tetragonal InPd3Mg4 (P4/mmm) by DFT-PBEsol -> formation energy per atom -0.56 eV/atom